Q: What does r2SCAN give for an O atom (bonded to 2 In and 1 Ga; 2.37 Å from the defect) at interstitial H (charge -1; as H on metal; nearest metals Ga at 1.6 Å, Ga at 2.3 Å, In at 2.5 Å, Ga at 3.0 Å and Ga at 3.2 Å) in amorphous InGaZnO₄ cooled from the melt at 270 K/ps (remark: not checked against measurements; a learned potential made the glass; usually not the lowest form at this charge; without the cell's charged background, about 0.2 eV higher per unit of positive charge; with the core hole its sign may differ)?
A: The O 1s BE shift (initial state only) vs. mean O BE of the defect-free film is 0.02 eV and the initial-state O 1s core-level shift (CLS) from the same atom's binding energy in the pristine structure is 0.07 eV.